Simulation summary

When O-site C adjacent to O-site C (C_O–C_O) in cubic In2O3 (q = +2) is calculated with r2SCAN (remark: such values missed their lab check, which had only other elements), the initial-state shift in In 3d core-electron binding energy (ΔCEBE) from its perfect-crystal value, for a single atom 2.2 Å from the defect center is 1.27 eV, the In 3d binding-energy shift from the defect-free crystal in the initial-state approximation (average of 2 atoms 2.8 Å from the defect center) is 0.89 eV, the In 3d binding-energy shift from the defect-free crystal in the initial-state approximation (average of 2 atoms 2.9 Å from the defect center) is 0.92 eV and the In 3d binding-energy shift from the defect-free crystal in the initial-state approximation (average of 2 atoms 3.8 Å from the defect center) is 0.95 eV.